First-principles data

rhenium niobium tungsten selenide ReNb2WSe8 (space group #25); BEEF-vdW; N(E) within ~0.4 eV of E_F: 0.322 states/eV per atom
intermetallic Mn5Cu (space group #65); PBEsol+SOC; net magnetization: 0.00 μB per atom
Ga4As3Bi (space group #215); GFN1-xTB (tight binding); ΔE relative to the Amm2 configuration: -12.02 meV/atom
Mn2Cl2BrI (space group R3m), -0.5% uniaxial strain along [0001]; rev-vdW-DF2; harmonic mean of the directional hole effective masses: 0.670 mₑ; maximum site-projected spin moment: 4.430 μB; ΔE vs. the undeformed cell: 0.109 meV/atom; uniaxial stress σ (positive in tension): -0.128 GPa
HZn2PSe5 (space group #2); mBJ (remark: doubtful); electron effective mass: 1.61 mₑ
Sr2Pd3ZnGa4 (space group P-4m2); PET-OMat-S (machine-learned potential); arithmetic mean of the Voigt and Reuss shear moduli: 14.07 GPa; Young's modulus (Voigt–Reuss–Hill average): 39.57 GPa; single-crystal elastic constant C11: 102.0 GPa; single-crystal elastic constant C12: 38.60 GPa; single-crystal elastic constant C13: 66.62 GPa; single-crystal elastic constant C33: 84.95 GPa
BaFeSO6 (space group #149); M08-SO; calculated VBM–CBM gap: 5.80 eV
BiNS2F6 (space group #65), [100]–[010] shear strain: +2.25%; evGW0@r2SCAN; calculated VBM–CBM gap: 5.59 eV
Mg3SSe2 (space group #71); DFT (LDA) (remark: doubtful); electron effective mass: 0.29 mₑ
magnesium manganese fluoride MgMnF6 (space group #225), up-up-down-down spin configuration; DFT-HSE06; calculated VBM–CBM gap: 5.16 eV
manganese vanadium sulfide Mn2VS4 (space group #12); DFT-HSE06; net magnetization: 1.28 μB per atom
Sr3Zn6Ga3PbGe2 (space group Fmm2); DFT-r2SCAN; enthalpy of formation: -0.41 eV/atom
Rb3K2LiSb2 (space group R-3m); PET-OMAD-S (machine-learned potential); single-crystal elastic constant C44: 4.12 GPa; isotropic Poisson ratio (VRH): 0.269; longitudinal sound speed in the polycrystalline material: 2.691 km/s; speed of sound (shear waves, polycrystal): 1.512 km/s; Debye temperature from elastic constants: 148.3 K
yttrium iridium sulfide Y4IrS3 (space group #65); SevenNet-0 (machine-learned potential); lowest optical phonon frequency at Γ (imaginary shown as negative): 72.57 1/cm
intermetallic Cs3Rb3Bi2 (space group #156), under biaxial strain of +0.8% in the (0001) plane; DFT-HSE06; calculated VBM–CBM gap: 0.27 eV
Lu4FeMg3 (space group P4/mmm); PET-OMat-S (machine-learned potential); mean atomic volume: 23.9 Å³ per atom